crystal & symmetry & system & functional & remark & result \\
\hline
orthorhombic Ca₅Sn₂ & Ibam & 119Sn nuclear gamma resonance (NGR) spectrum & r²SCAN & - & Sn isomer shift relative to CaSnO₃ or SnO₂ 1.79 mm/s; ΔE_Q(Sn) 0.31 mm/s \\
monoclinic AlV₂W₃ & C2/m & - & r²SCAN & - & CIELAB lightness 79; a* 2; yellowness (b*) 2; C* value in CIELAB color space 3 \\
orthorhombic F₅GaSi & Immm & - & r²SCAN & elastically unstable & second-order elastic constant C11 134 GPa; second-order elastic constant C12 27.4 GPa; second-order elastic constant C13 5.7 GPa; second-order elastic constant C22 54.3 GPa; second-order elastic constant C23 22.6 GPa; second-order elastic constant C33 73.8 GPa \\
cubic B₆Ni₂₁Sc₂ & Fm3̄m & - & r²SCAN & - & reflectance at 450 nm 49 %; reflectance at 550 nm 53 %; reflectance at 633 nm 56 %; reflectance at 650 nm 56 % \\